We ran PET-OMat-S (machine-learned potential) on monoclinic Cs$_2$Hg$_2$Sb$_2$Se$_3$S$_3$ (Cm, #8) (remark: doubtful: the cell and its end members may not have kept one structure) and found that its formation energy referenced to the Cmc21 phases of CsHgSbSe$_3$ and CsHgSbS$_3$ is 12.48 meV atom⁻¹.